Within rev-vdW-DF2//r²SCAN+rVV10, the etch step (*O)3Si(SH) + HF(g) + H2O(g) → (*O)2SiF(SH) + *OH + H2O(g) (HF breaking the Si-O back bond, with H2O as the proton's relay) on α-cristobalite SiO2(101) with 4.9 single silanols per nm² (1.63 nm² cell) (remark: r2SCAN+rVV10 missed its lab check on barriers) is found to have a reaction barrier measured from the adsorbed initial state of 1.54 eV, a transition-state energy relative to the separated reactants of 0.22 eV and an energy barrier for the back reaction from the adsorbed product complex of 0.15 eV. The reaction H* + H* → H2(g) (recombinative desorption; both atoms leave one Si atom) with both atoms from the first of two neighbouring top atoms that aren't dimerised (SiH-H and GeH-H) on H-passivated Si(001)-(2×1) (2.36 nm² cell) was studied in ωB97M-V//r²SCAN+rVV10 with a CCSD(T) cluster correction (remark: r2SCAN+rVV10 missed its lab check on barriers), where its activation energy E$_{a}$ equals 2.12 eV and its reverse barrier height with respect to the products in their adsorbed state equals 0.03 eV.